1. Cs2MgAu4 intermetallic (Pnma, no. 62): r2SCAN V/N 32.6 Å3/atom
2. VIn2AsSe6 (P1, no. 1): r2SCAN+rVV10 mass density 5.05 g/cm^3, decomposition energy ΔEd (compound minus competing phases) 44 meV per atom, cohesive energy per atom 3.53 eV/atom, density of states at the Fermi level 0.12 per eV per atom
3. barium magnesium cobalt nitride BaMgCo2N2 (P4_2/mcm, no. 132): r2SCAN V/N 15.6 Å3/atom
4. LiC3F18P (P-1, no. 2): r2SCAN+rVV10 G-modulus 3 GPa, E 9 GPa
5. calcium tin sulfide Ca2SnS4 (P2/m, no. 10): r2SCAN r2SCAN high-frequency relative permittivity 9.45
6. Ir2FeGa (Cmcm): r2SCAN largest atomic magnetic moment 3.37 μB, magnetization 0.00 T, Fermi-level spin polarization magnitude 0.00 %, energy of the lowest non-ferromagnetic order relative to the ferromagnetic state -80 meV per magnetic atom
7. vanadium nitride VN (P6_3/mmc, no. 194), spin polarization neglected: r2SCAN mass density 6.29 g/cm^3, cohesive energy per atom 5.95 eV/atom, density of states at the Fermi level 0.541 per eV per atom [lab value: VN (rock-salt (B1), Fm-3m): density = 6.13 g/cm³ (theoretical density from lattice constant); VN (rock-salt, Fm-3m): cohesive energy = 6.25 eV per atom]
8. SrCaScRuO6 (P21): r2SCAN magnetic moment 0.00 μB per atom
9. aluminum rhodium oxide Al2RhO5 (Cmcm, no. 63): r2SCAN V/N 10.4 Å3/atom
10. ZrGaSc2ZnN5 (P3m1, no. 156): r2SCAN magnetic moment 0.00 μB per atom
11. Cu2HfRuS5 (I-4): r2SCAN+rVV10 mass density 5.92 g/cm^3, decomposition energy ΔEd (compound minus competing phases) 78 meV per atom, cohesive energy per atom 4.96 eV/atom, density of states at the Fermi level 0.40 per eV per atom
12. niobium manganese arsenide NbMnAs (Pnma, no. 62): r2SCAN largest atomic magnetic moment 2.94 μB, magnetization 0.00 T, Fermi-level spin polarization magnitude 0.00 %, energy of the lowest non-ferromagnetic order relative to the ferromagnetic state -50 meV per magnetic atom
13. lanthanum magnesium nickel nitride LaMgNiN3 (C2/m, no. 12): r2SCAN mass density 4.49 g/cm^3, decomposition energy ΔEd (compound minus competing phases) 187 meV per atom, cohesive energy per atom 4.70 eV/atom, density of states at the Fermi level 0.17 per eV per atom
14. barium palladium scandium oxide BaPdSc2O6 (P6_3/mcm, no. 193): r2SCAN+rVV10 mass density 4.53 g/cm^3, decomposition energy ΔEd (compound minus competing phases) 74 meV per atom, cohesive energy per atom 5.96 eV/atom
15. scandium gallium nitride ScGa2N3 (P3m1, no. 156), spin polarization neglected: r2SCAN formation enthalpy -0.82 eV/atom
16. lithium beryllium phosphide LiBe4P3 (Cm, no. 8): AFQMC on cohesion (with the RPA's size correction) E_coh (AFQMC) 3.74 eV/atom, fraction of the cohesive energy due to electron correlation 37 %
17. potassium niobium oxide K2Nb4O11 (P1, no. 1): r2SCAN K0 134 GPa
18. LiCl (P63/mmc): derived from diffusion Monte Carlo on cohesion (with LDA's fixed nodes) and from the RPA on formation and cohesion (on r2SCAN's orbitals) RPA underbinding in the cohesive energy 0.19 eV/atom
19. NaLiCuOF2 (P-1): r2SCAN mass density 3.99 g/cm^3, decomposition energy ΔEd (compound minus competing phases) 52 meV per atom, cohesive energy per atom 4.10 eV/atom
20. hafnium titanium vanadium oxide HfTi4V6O16 (R-3m, no. 166): r2SCAN+U mass density 4.95 g/cm^3
21. Zr3Hf4GeO16 (1 1 0) surface (I-4m2, no. 119): r2SCAN surface energy per unit area 1.60 J/m^2
22. Cs2NiAs2 (Cmcm): r2SCAN V/N 32.4 Å3/atom
23. calcium vanadium oxide CaVO2 (R-3m, no. 166): r2SCAN+U magnetic moment 0.00 μB per atom
24. lithium copper telluride LiCuTe (P6_3mc, no. 186), (21-30)-oriented surface: r2SCAN+rVV10 surface energy per unit area 0.63 J/m^2